Calculated properties

- O-site F in amorphous Ga-Zn mixed oxide ([Ga]:[Zn] = 1:1), O site with d(O–Ga) = 1.83 Å and d(O–Zn) = 1.97, 2.07, 2.31 Å in the defect-free cell, ε_F at CBM, μ = ½E(F2) and ½E(O2): HSE06 (relaxed in HSE06) (remark: a learned potential made the glass; not checked against measurements; one site in one model) formation energy (charge +1) -0.22 eV, formation energy (charge -1) 0.41 eV
- an O vacancy in amorphous In-Ga-Zn oxide (In:Ga:Zn = 3:2:1), mean over 3 sites with 4 In around the O site, Fermi level at the conduction band minimum, against ½O2: HSE06 (remark: a learned potential made the glass; not checked against measurements) formation energy (charge +2) 2.92 eV
- a-In-Zn-O (In:Zn = 1:5) containing an O_i defect, at a site where it rests at charge 0 as a peroxide ion, with O bonded to Zn at 1.99 Å, Zn at 2.01 Å, Zn at 2.30 Å, and O bonded to Zn at 1.96 Å, Zn at 2.05 Å, Fermi level at the conduction band minimum, against ½O2: r²SCAN (remark: a learned potential made the glass; not checked against measurements, and a related check on crystals missed; one site in one model; in a larger cell the conduction band may take its electrons) formation energy (charge -2) 0.28 eV
- CH3C(O)2N/Cu(111) adsorption system: r2SCAN+rVV10//rev-vdW-DF2 (remark: the same calculation in rev-vdW-DF2 missed its lab check; some starts fell apart, so it may be short-lived) formation energy (against CH4(g), NH3(g), H2O(g) and H2(g)) 4.65 eV
- H adatom on Ir(111) already carrying 15.5 Si atoms/nm², in-plane cell area 1.61 nm²: rev-vdW-DF2 (remark: this method missed its lab check on clean surfaces) formation energy (against H2(g)) -0.03 eV
- interstitial F in amorphous In-Ga-Zn oxide (In:Ga:Zn = 10:1:1), at a site where it rests at charge -1 as a fluoride ion, with F bonded to In at 2.26 Å, In at 2.31 Å, Fermi level at the conduction band minimum, against ½F2: HISS (remark: a learned potential made the glass; not checked against measurements; one site in one model) formation energy (charge -1) -4.21 eV
- MoO2(C2H4)Br/Mo(110) adsorption system: RPBE//rev-vdW-DF2 (remark: the same calculation in rev-vdW-DF2 missed its lab check) formation energy (against Mo(s), HBr(g), CH4(g), H2O(g) and H2(g)) -0.81 eV
- H interstitial near the Si3N4–Si(001) interface, 0.3 Å into the Si from interface 2, bonded to 1 N at charge +1, bonded to 1 N at charge -1, Fermi level at the VBM of Si, against H2 molecules: HSE06 (remark: one site in one model; not checked against measurements) formation energy (charge +1) -0.38 eV